With HSE, we obtain for YScCu2O4(11-20) in P-3m1 (5.0 Å film) a mean nearest-neighbour distance of 1.889 Å, a slab thickness between the outermost nuclei of 3.332 Å and a minimum distance between any two atoms of 1.813 Å.
With r2SCAN+rVV10, we obtain for Ta3VPt8Ni4 in I222 (remark: doubtful: it includes the strain energy of another functional's geometry) a ΔE_mix vs. I-4m2 TaPt2Ni and I-4m2 VPt2Ni of 1.157 meV atom⁻¹.
Calculations on the (100) surface of TiRuSi in Pnma (6.0 Å film) with HSE (remark: doubtful: it includes the strain energy of another functional's geometry) yield an E_surf of 2.86 J/m2.
Calculations on Ru2Ir2CuAl3(10-10) in R-3m (3.6 Å film) with GGA-PBEsol yield a work function of 4.41 eV.
With HSE, we obtain for the (110) surface of ThIrBi in F-43m (4.8 Å film) a CBM depth below vacuum of 2.86 eV.
With HSE, we obtain for Pb2SnS2Te(10-10) in P-3m1 (14.8 Å film) a computed E_g (direct) of 1.490 eV.
With r²SCAN, we obtain for the (110) surface of Zr4CoPt in P4/mcc (9.1 Å film) a work function of 3.28 eV.
With DFT-LDA, we obtain for Hg2Zn3S4Se(100) in I-4m2 (3.9 Å film) (remark: doubtful: it includes the strain energy of another functional's geometry) an E_surf of 0.47 J/m2.
With PET-OMat-S (machine-learned potential), we obtain for Pd-site Au (site 1 of 2) in palladium trifluoride in P321 (1 in 9) a substitutional energy of 1.07 eV.
Calculations on a neutral Y monovacancy (6-fold site) in Y4Ir4Ga in C2/m (27-atom cell, from the pure elements) with HSE (remark: doubtful: it includes the strain energy of another functional's geometry) yield an E_f of 4.17 eV.
With r2SCAN+rVV10, we obtain for FeCo2 in P4/mmm a N(E) within ~0.4 eV of E_F of 0.647 states/eV per atom, a spin polarization near the Fermi level of -58.90 % and a maximum local spin moment of 3.021 Bohr magnetons.
Calculations on RhCo4Al5(110) in P4/mmm (8.1 Å film) with r²SCAN yield a work function of 4.93 eV.